Simulation summary

* SnPd₆La₂(101̄1) slab (P3̄m1), 15.4-Å-thick slab: r2SCAN vacuum work function 2.78 eV
* AlGa₂N₂As (Imm2), Mg dopant on an Al site, sublattice concentration 1/5: r2SCAN density of electronic states g(E) within roughly 0.4 eV on either side of the Fermi level 0.097 states/eV per atom
* GaAg₂PdF₆ (P1̄), neutral He interstitial, 30-atom supercell, referenced to the pure elements: HSE06 (remark: doubtful: it includes the strain energy of another functional's geometry) formation energy 0.67 eV
* SnSiGe2 (Pmc21), neutral Si-on-Ge antisite (site 2 of 2), 32-atom cell: HSEsol calculated max. energy gap near EF 0.399 eV, calculated E_LUMO − E_HOMO 0.399 eV
* Zr3Ru2Si4 (C2/m), neutral H interstitial, 27-atom cell: PBEsol density of electronic states g(E) within roughly 0.4 eV on either side of the Fermi level 0.500 states/eV per atom
* Ti₂LaO₆ (I4̄2m): MACE-MPA-0 (machine-learned potential) volume 13.1 Å³ per atom
* rocksalt indium(II) telluride, Sb dopant on an In site, doped with 12.5% antimony: HSE06 (remark: doubtful: the k-mesh, or the interpolation on it, may be too coarse) density of electronic states g(E) within roughly 0.4 eV on either side of the Fermi level 0.398 states/eV per atom
* ZnBr₂ (zinc(II) bromide), freestanding sheet: r2SCAN electron affinity 3.17 eV
* CaYS2 (P4/mmm): r²SCAN+rVV10 density of electronic states g(E) within roughly 0.2 eV on either side of the Fermi level 0.277 states/eV per atom, average vF 8.173 10⁵ m/s
* MnV₁₅ (Cmmm), Fe dopant on a vanadium site (site 1 of 7), sublattice concentration 1/30: HSE06 density of electronic states g(E) within roughly 0.4 eV on either side of the Fermi level 0.865 states/eV per atom
* In₂Se (diindium selenide) (C2/m): vdW-DF-C09 density of electronic states g(E) within roughly 0.4 eV on either side of the Fermi level 0.186 states/eV per atom
* ilmenite-type sodium manganese trichloride: PBEsol largest local magnetic moment (spin contribution) 4.426 Bohr magnetons
* Zr₃Sc₂C₄ (C2/m), Nb dopant on a Zr site (6-fold site), sublattice concentration 1/9: HSE06 density of electronic states g(E) within roughly 0.4 eV on either side of the Fermi level 0.244 states/eV per atom
* Zn₂Cd₂S₃Se (R3m), In dopant on a Cd site (site 1 of 2), sublattice concentration 1/8: TM (remark: doubtful: it includes the strain energy of another functional's geometry) energy of substitution 0.97 eV
* SnIn₃Pd₁₂ (P4/mmm), Hg dopant on an In site (site 1 of 2), sublattice concentration 1/6: SG4 density of electronic states g(E) within roughly 0.4 eV on either side of the Fermi level 0.760 states/eV per atom
* Ru6Ge2Si (P-62m): r²SCAN+rVV10 ΔHf -0.08 eV/atom
* Rh₃HfGe₂(101̄0) slab (P6₃/mmc), 11.0-Å-thick slab: mTASK density of electronic states g(E) within roughly 0.2 eV on either side of the Fermi level 0.324 states/eV per atom
* Al₃Zn₂LiNi₃Sc₃ (Imm2): HSE06 density of electronic states g(E) within roughly 0.4 eV on either side of the Fermi level 0.390 states/eV per atom, energy of mixing ΔE_mix (reference states: ScNiZnAl and ScNiLiAl, both in space group F4̄3m) -6.818 meV atom⁻¹
* VZrHf₂N₄ (R3m), Ta dopant on a Hf site (site 2 of 2), sublattice concentration 1/8: optB88-vdW (remark: doubtful: it includes the strain energy of another functional's geometry) energy of substitution 1.33 eV
* GaPt₃Sr₄ (Pmm2), neutral Sr vacancy defect (next to 2 Ga and 5 Pt), 32-atom supercell, referenced to the pure elements: PBEsol formation energy 1.95 eV
* TlHgKTe(110) slab (F4̄3m), 5.7-Å-thick slab: HSE06 (remark: doubtful: the cells may differ in a second way, such as a distortion that only some of them made, so their differences needn't come from the stated change) calculated bandgap energy 1.78 eV
* cinnabar-type cadmium(II) telluride, Se dopant on a Te site, sublattice concentration 1/12: PET-OMAD-S (machine-learned potential) energy of substitution -0.29 eV
* AlIrFeTa (I4̄m2), Sn dopant on an Al site, sublattice concentration 1/8: r2SCAN density of electronic states g(E) within roughly 0.4 eV on either side of the Fermi level 0.368 states/eV per atom, cell spin magnetic moment 0.000 Bohr magnetons, largest local magnetic moment (spin contribution) 2.035 Bohr magnetons
* AlGa₂In₄As₇ (R3m), neutral Al-on-Ga antisite (site 1 of 2), 56-atom supercell, referenced to the pure elements: r2SCAN formation energy -0.36 eV
* Zn₃GeSb₄ (I4̄2m), neutral Zn vacancy defect (site 1 of 2), supercell of 32 atoms: r2SCAN average outward displacement of the defect's nearest neighbors -0.436 Å, maximum change in position of a host atom 0.462 Å
* Mo₆W(001) slab (I4/mmm), 11.0-Å-thick slab: HISS density of electronic states g(E) within roughly 0.2 eV on either side of the Fermi level 0.670 states/eV per atom
* Co₄Rh₃(112̄0) slab (R3̄m), 5.2-Å-thick slab: r2SCAN vacuum work function 4.37 eV
* W₃NbS₇Se (Cm): r²SCAN+D3(BJ) unit-cell edge length a 25.30 Å, b lattice parameter 3.227 Å, lattice parameter c 5.593 Å
* AlGaZnSe₃Te (P1), Sb dopant on a Te site, sublattice concentration 1/5: PBEsol (remark: doubtful) calculated max. energy gap near EF 0.918 eV
* Al₆Ni₃CoW₆ (P6̄): SOGGA (remark: doubtful: it includes the strain energy of another functional's geometry) ΔHf 0.06 eV/atom
* Sc3Au2CuZn3 (P31m), neutral Sc-on-Au antisite, 27-atom cell, from the pure elements: PBEsol formation energy 2.79 eV
* AlIn₅N₂As₄ (P3m1), Sn dopant on an As site (site 1 of 4), sublattice concentration 1/12: MS0 (remark: doubtful: it includes the strain energy of another functional's geometry) energy of substitution 1.41 eV